Simulation summary

Crystal, Space group, System, Theory, Remark, Result
Sc5SiS5, C2/m, -, rMS-RPBEl, -, "near-Fermi-level density of states (DOS, window half-width ≈ 0.4 eV) 0.213 states/eV per atom"
rhombohedral CdZn3Se2Te2 (11-20) surface, R3m, film thickness 6.3 Å, r2SCAN+D4, -, computed minimum vertical band gap 2.134 eV
monoclinic AlB2P2As, P21, "V_B^{×} center (next to 4 P), calculated in a cell of 48 atoms", DFT-r2SCAN, -, average outward displacement of the defect's nearest neighbors -0.156 angstrom; largest atomic shift in the host crystal 1.000 angstrom
monoclinic RbCaBrI2 (010) surface, P21/m, film thickness 9.2 Å, HISS, -, conduction band minimum below the vacuum level 1.9 eV
rhombohedral SnGe3S2Se2 (11-20) surface, R3m, film thickness 9.8 Å, HSEsol, -, computed band gap 0.8 eV
trigonal BaIrGaO6, P312, -, MACE-MPA-0 (machine-learned potential), -, modulus of rigidity (Hill average) 26.72 GPa; Hill-averaged Young's modulus 71.59 GPa; elastic stiffness coefficient c11 134.9 GPa; elastic stiffness coefficient c12 74.47 GPa; elastic stiffness coefficient c13 46.60 GPa; elastic stiffness coefficient c33 90.74 GPa
tetragonal LaPt4, I4/mmm, -, DFT-r2SCAN, -, formation energy per atom -0.6 eV per atom
Hf3TiS3Se5, Pm, -, HSE06+D3(BJ), -, computed minimum vertical band gap 0.994 eV; hole effective mass m_h* harmonically averaged over directions 0.269 m_e
RuRh2NiAl4, P4mm, "(110) surface, 10.5 Å film", DFT-HSE06, -, computed band gap 0.0 eV
tetragonal FePt2Ni, P4/mmm, "Co_Fe center, substitution level 1/8", BEEF-vdW, -, "near-Fermi-level density of states (DOS, window half-width ≈ 0.4 eV) 0.959 states/eV per atom; spin polarization around the Fermi energy -56.31 %; net spin magnetisation per cell 36.66 μB; maximum local spin moment 3.149 μB"
tetragonal Co4ZnAl5 (110) surface, P4/mmm, film thickness 6.0 Å, BEEF-vdW, doubtful: it includes the strain energy of another functional's geometry, γ_surf 1.8 J m-2
tetragonal La2Y4LiAg5, I4/mmm, -, PET-OMat-S (machine-learned potential), -, modulus of rigidity (Hill average) 19.09 GPa; Hill-averaged Young's modulus 50.94 GPa; ω_max(Γ) of the simulation cell 301.2 cm-1; energy relative to the composition-weighted average of LaY2Ag3 and LaY2Li3 in their P4/mmm forms -8.010 meV/atom; ν_H 0.335; v_L (polycrystal) 3.469 km/s
Ir6CoGa5, Immm, "neutral Ir vacancy (8-fold site), 24-atom cell, from the pure elements", DFT-HSE06, doubtful: it includes the strain energy of another functional's geometry, ΔE_f 1.1 eV
trigonal HfNb2VN4, P3m1, "Vac_Nb^{×} center (site 1 of 2), 32-atom cell, chemical potentials of the pure elements", DFT-HSE06, doubtful: it includes the strain energy of another functional's geometry, ΔE_f 3.6 eV
tetragonal Ca2Pt7ZnP3, I-4m2, "V_Pt^{×} center (site 1 of 4), calculated in a cell of 26 atoms", HSEsol, -, "near-Fermi-level density of states (DOS, window half-width ≈ 0.4 eV) 0.262 states/eV per atom"
tetragonal Hf3MoRu2 (110) surface, P4/mmm, film thickness 11.4 Å, DFT-PBEsol, -, work function φ 4.4 eV